DFT results

[r2SCAN] interstitial H in amorphous InGaZnO4 (cooled at 270 K/ps), 168-atom sample no. 1 (remark: a learned potential made the glass; not checked against measurements; the RPA puts such levels lower in energy): E_c − E(+1/-1) between the ground-state sites of the two charge states (q = -1: hydride only) = -0.88 eV, E_C − ε(+1/-1) with each charge state at its lowest-energy site = -0.74 eV